- tetragonal (P42/nmc) Hf0.5Zr0.5O2 doped with Sr on 3.12% of the cation sites, with compensating vacancies on 1.56% and uncompensated vacancies on 3.12% of the O sites, relaxed lattice parameters and positions (zero stress), one Zr16Hf15SrO61 SQS, no configurational averaging: r²SCAN+rVV10 (remark: the tetragonal cell is distorted, and is tetragonal only on average) effective coordination number of O 3.4, mean bond length of O 2.146 Å